Calculated properties

Within r²SCAN+D4, rhombohedral Br4P (space group R-3m) is found to have a magnetization M of 0.0 Bohr magnetons per atom.
Within r²SCAN+rVV10, orthorhombic Ag2Br3K (space group Immm) is found to have a magnetization M of 0.0 Bohr magnetons per atom.
Within PBE, rhombohedral LuTe2Tl (space group R-3m) is found to have a magnetization M of 0.0 Bohr magnetons per atom.
Within r2SCAN, orthorhombic CuF4 (space group Cmce) is found to have a magnetization M of 0.0 Bohr magnetons per atom.
monoclinic BiCsO2 (space group C2/c) was studied in PBE, where its magnetization M equals 0.0 Bohr magnetons per atom.
Ni2B6O11 (space group C2) was studied in r²SCAN+U, where its magnetization M equals 0.0 Bohr magnetons per atom.
Within r2SCAN, TiNiH (space group P4/mmm) is found to have a magnetization M of 0.4 Bohr magnetons per atom.
ZnCr2O4 (space group Fd-3m) was studied in r2SCAN, where its magnetization M equals 0.0 Bohr magnetons per atom.
Within r²SCAN+U, orthorhombic AgF6KNi2 (space group Pmc21) is found to have a magnetization M of 0.0 Bohr magnetons per atom.
Within r²SCAN+rVV10, Ca(O2)2 (space group C2/m) (remark: the magnetic order is undecided) is found to have a magnetization M of 0.4 Bohr magnetons per atom.
Within r²SCAN+rVV10, monoclinic BiO2Tl (space group C2/c) is found to have a magnetization M of 0.0 Bohr magnetons per atom.
Within r²SCAN+rVV10, orthorhombic BaCu2P4 (space group Fddd) is found to have a magnetization M of 0.0 Bohr magnetons per atom.
Within r2SCAN, cubic H6IrMg2 (space group Fm-3m) is found to have a magnetization M of 0.0 Bohr magnetons per atom.
Within r2SCAN, Cs2S (space group Pnma) is found to have a magnetization M of 0.0 Bohr magnetons per atom.
Within HSE06, K2TiF6 (space group P63mc) is found to have a magnetization M of 0.0 Bohr magnetons per atom.
tetragonal Au4HoMg2 (space group I4/mmm) was studied in vdW-DF3-opt2 (remark: 4f moments left out), where its magnetization M equals 0.0 Bohr magnetons per atom.